{"formula": "HfO2/SiO2 on Si(001) (model 2)", "case": "O atom (bonded to 2 Si at 1.59 to 1.63 Å with an angle of 147°; 3.0 Å into the amorphous SiO2 from the SiO2/HfO2 interface nearest the channel's lower face) in a stack", "xc": "DFT-HSE06", "remark": "one small model of the interface", "oxygen partial atomic charge (IAO scheme, ground state) [e]": -0.91}